Simulation summary

SiOCH, modeled as methylated amorphous SiO<sub>2</sub> with 2.8 Si-CH<sub>3</sub> and 1.4 OH per nm², reaction O-H* + Si3H8 → O-SiH2(SiH3)* + SiH4, lateral cell area: 1.45 nm² by rev-vdW-DF2//r2SCAN+rVV10 (remark: not checked against measurements; one patch of a glass that a learned potential made; the slab may have a lower form) → ΔE<sub>r</sub> for forming the adsorbed products from the non-interacting reactants -1.19 eV, ΔE<sub>rxn</sub> (separated reactants → separated products) -1.05 eV, E<sub>des</sub> of the gaseous product 0.14 eV